Calculated properties

| Formula | System | Functional | Remark | Binding energy to the surface (negative if bound) [eV] |
|---|---|---|---|---|
| MoO2Cl2 adsorbed on Mo(321) precovered with 5.4 Al per nm² | 1.11 nm² cell | r2SCAN+rVV10//rev-vdW-DF2 | the same calculation in rev-vdW-DF2 missed its lab check on clean surfaces; it may split as it lands | -5.64 |